First-principles data

With r2SCAN ΔSCF on r2SCAN+rVV10 geometries, we obtain for a surface Zr atom (bonded to 6 O, and to S of the adsorbate; 1.2 Å below the adsorbate-free surface's top heavy atom) beside reacted HexSH (split into C6H13S (on Zr) and H (on O)) on hydroxylated (-111) face of monoclinic-phase ZrO2 bearing 4.5 bridging OH groups per square nanometer (coverage 0.75 per nm²) (remark: its lab check passed, but had no case like this; other products may be lower; less sure for a transition metal in a compound) a Zr 3d5/2 chemical shift referenced to the substrate's own Zr 3d5/2 line of -0.07 eV, a ΔBE_initial(Zr 3d5/2) vs. substrate peak of 0.04 eV and a Zr 3d5/2 final-state shift vs. the substrate line of -0.11 eV.